NbTaV (Imma) by r2SCAN+rVV10 → formation energy 0.06 eV/atom
CuAuZnSnSe4 (I-4) by r²SCAN → formation energy -0.38 eV/atom
Mg2CdHgS2Se2 (Pmm2) by mBEEF → formation energy -0.98 eV/atom
Cs2PbBr4 (C2/m) by r2SCAN+rVV10 → formation energy -1.82 eV/atom